Simulation summary

short-circuited RuO₂(100)/Pca2_1-Hf₀.₅Zr₀.₅O₂(001)/RuO₂(100) heterostructure with each electrode terminated by its O plane, 8 cation planes thick, ordered alloy, rutile RuO2 strained to fit the film, abrupt single-domain model, polarization counted from cubic fluorite, polarized from bottom to top, with one O vacancy in the outermost layer at the top interface, one per 79 Å², neutral cell; r2SCAN+rVV10 (remark: not checked against measurements; the film became distorted at an interface); distance from the emptied site to the nearest Ru (after relaxation) 2.00 Å; distance from the emptied site to the nearest O (after relaxation) 2.52 Å; distance from the emptied site to the nearest Hf (after relaxation) 2.10 Å